Calculated properties

ZrMo$_{5}$ in C2/m by r²SCAN -> width of hyperbolic range 0.00 eV, mean interband ε2 from 800 to 2500 nm 44
Sr$_{2}$Ni$_{3}$PdAs$_{4}$ in P$\bar{4}$m2 by r²SCAN -> width of hyperbolic range 0.00 eV, mean interband ε2 from 800 to 2500 nm 33
Ni8SbAs2 in C2/m by r²SCAN -> width of hyperbolic range 0.00 eV, mean interband ε2 from 800 to 2500 nm 39
Nb$_{8}$Ru in I4/mmm by r²SCAN -> width of hyperbolic range 0.00 eV, mean interband ε2 from 800 to 2500 nm 49